{"compound": "NiMo", "space_group": "Pm-3m", "method": "r2SCAN", "atomic volume [Å3/atom]": 13.1}
{"compound": "SnWO5", "space_group": "Pmn2_1", "system": "[001] axis strained uniaxially by +2.4%", "method": "PBE", "atomic volume [Å3/atom]": 14.7}
{"compound": "SrPbTiSnO6", "space_group": "R3m", "method": "PBE", "atomic volume [Å3/atom]": 13.2}
{"compound": "Pt2Ni2SiGe3", "space_group": "Pm", "system": "+0.5% uniaxial strain along [001]", "method": "PBEsol", "atomic volume [Å3/atom]": 14.4}